Simulation summary

| formula | space group | method | result |
|---|---|---|---|
| Y4CuAuZn2 | Pmm2 | MACE-MPA-0 (machine-learned potential) | lowest optical phonon at the zone centre (negative if imaginary) 30.99 cm⁻¹ |
| Hf3Fe4In | #166 | rVV10 | lowest optical phonon at the zone centre (negative if imaginary) 111.0 cm⁻¹ |
| NbMnRhAl | #216 | DFT-PBEsol | lowest optical phonon at the zone centre (negative if imaginary) 203.2 cm⁻¹ |
| LaLuGeN2O2 | P3m1 | DFT-PBEsol | lowest optical phonon at the zone centre (negative if imaginary) 84.30 cm⁻¹ |
| MgSc3Ru6Ni2 | #160 | PET-OMat-S (machine-learned potential) | lowest optical phonon at the zone centre (negative if imaginary) 77.27 cm⁻¹ |
| K2UO4 | #65 | GAM | lowest optical phonon at the zone centre (negative if imaginary) -117.8 cm⁻¹; mean electronic relative permittivity 3.086; long-wavelength refractive index (mean over directions) 1.757 |
| Ni4Cu3 | #139 | EAM (force field) | lowest optical phonon at the zone centre (negative if imaginary) 83.57 cm⁻¹ |
| Na2SrSiSe4 | #121 | DFT-PBEsol | lowest optical phonon at the zone centre (negative if imaginary) 27.27 cm⁻¹; mean electronic relative permittivity 5.099; long-wavelength refractive index (mean over directions) 2.258; birefringence (extraordinary less ordinary index) 0.048 |